First-principles data

formula, symmetry, method, volume [Å³ per atom]
cubic perovskite strontium ferrate(IV), Pm-3m, MACE-MPA-0 (machine-learned potential), 12.1